Computed values

Within r²SCAN+rVV10, the NaBr(100) (Fm-3m)/GaSb(100) (F-43m) interface, fit 2 is found to have an ideal work of separation of 0.362 J/m², a shortest interfacial contact distance of 3.16 angstrom and a potential step due to the interface dipole of -0.924 eV.

HfSi/InAlAs2(001) was studied in r²SCAN with HSE06 band edges (remark: this method failed a lab check: a barrier's change between two contacts on one III–V crystal; this method failed a lab check: a barrier's change between two nitrides or other such compounds on Si or Ge), where its n-type Schottky barrier height equals 0.516 eV and its p-type Schottky barrier height equals 0.844 eV.

Within r²SCAN+rVV10, the Ru2Si(010) (Pnma)/AlSb(110) (F-43m) interface is found to have a shortest interfacial contact distance of 2.44 angstrom and a potential step due to the interface dipole of 0.519 eV.

Mg(OH)2 on Mo0.5W0.5S2 was studied in HSE06 with r²SCAN's spin-orbit shift, where its theoretical energy gap of Mo0.5W0.5S2 equals 2.05 eV and its theoretical energy gap of Mg(OH)2 equals 4.69 eV.